Calculated properties

- orthorhombic Co$_{4}$AlIn$_{2}$Ge (Pmmm), +3% biaxial strain in the (001) plane: CHGNet 0.3.0 (machine-learned potential) strain energy 14.11 meV/atom, direction-averaged in-plane stress σ$_{ip}$ (positive for tension) 5.163 GPa
- rhombohedral BaCaPBr (R3m): DFT-HSE06 calculated band gap E$_{g}$ 2.12 eV
- Ti2SiC (P4/mmm), +1% uniaxial strain along [100]: DFT-HSE06 calculated band gap E$_{g}$ 0.00 eV
- triclinic ordered BaSrTiTe$_{3.5}$Se$_{0.5}$ (P1): DFT-r2SCAN ΔH$_{f}$ -1.54 eV atom⁻¹